- GaAlAs2 (No. 156), +3% (0001) biaxial strain: PBEsol effective mass of electrons 0.08 mₑ